## Si(100)-(2×1) with two H atoms per dimer, one at each end, surface Si atom (bonded to 4 Si, and to Cu of the adsorbate; 1.2 Å below the adsorbate-free surface's top heavy atom) beside the adsorbed product of the step Si-H* + Cu(hfac)2 → Si-Cu(hfac)* + Hhfac, coverage 0.85 × 10¹⁴ cm⁻²
r2SCAN+rVV10 results
remark: the product may have lower forms
lower end of the Si–Si bond-length range: 2.37 Å
largest bond length d(Si–Si): 2.43 Å
Si–Cu(ads) bond length: 2.33 Å